Simulation summary

[HISS] F_O defect in amorphous InGaZnO₄, In–O bond distances of 2.05, 2.06 and 2.12 Å at this oxygen site before the defect is introduced (remark: a learned potential made the glass; not checked against measurements; one site in one model; includes a lasting rearrangement of the glass): transition level below conduction band (+1/-1) = -0.93 eV